Formula, Space group, Case, Method, Remark, Electron work function [eV]
Pd2Au2Ag3, C2/m, "(001) surface, 12.5 Å film", vdW-DF-C09, -, 4.36
Zr3O (11-20) surface, P6322, 11.2 Å film, r²SCAN, -, 3.33
BaIrGa2 (11-20) surface, R-3m, 12.8 Å film, HSE, -, 3.14
BaAu2GaAl (100) surface, I-4m2, 8.9 Å film, r2SCAN+D3(BJ)-ATM+SOC, -, 3.47
YbGa2Al2 (100) surface, I4/mmm, 6.2 Å film, TM, doubtful: the cell isn't fully relaxed, 4.27
HfSe2, -, "As substituting for Se in a sheet, 1 in 32", LDA, doubtful, 5.94
Ti2Ga3 (110) surface, P4/m, 13.2 Å film, GGA-PBEsol, -, 3.83
V5Se4, I4/m, "(110) surface, 19.5 Å film", r²SCAN, -, 3.88
Hf6AlAs2 (10-10) surface, P-62m, 6.3 Å film, r²SCAN, -, 3.83
TaCu2Al (110) surface, P4mm, 9.9 Å film, LDA, -, 4.60
zirconium sulfocarbide MAX phase (11-20) surface, -, 5.1 Å film, LDA, doubtful, 3.55
Sc4AgIn2Ga (10-10) surface, R-3m, 5.6 Å film, optPBE-vdW, -, 3.83
SnHgS2 (11-20) surface, P-3m1, 10.9 Å film, AM05, -, 4.41
ScTa2Ru, Immm, "(010) surface, 4.5 Å film", GGA-PBEsol, -, 4.06
La2Ni2GeSi (11-20) surface, P-6m2, 6.1 Å film, BEEF-vdW, -, 3.55
TaCoCuAl (110) surface, F-43m, 4.2 Å film, GGA-PBEsol, -, 4.61